Computed values

At the r2SCAN level, Pt3Ge (I4/mcm) shows a theoretical density of 17.9 g/cm³. According to r²SCAN+U, Ba₂CoO₄ (No. 62) has a theoretical density of 5.61 g/cm³. At the r2SCAN level, Ta₃V₃Sn₂ (No. 155) shows a theoretical density of 11.4 g/cm³. At the r2SCAN level, Ag3Zn4Al2 (C2/m) shows a theoretical density of 7.59 g/cm³.